Calculated properties

NbWMo₂Si₈ (I4/mmm), neutral missing silicon atom (VSi) (next to 4 Mo, 5 Si and 1 W), 24-atom host supercell, chemical potentials taken from the elemental phases by PBEsol => formation energy E_f 3.39 eV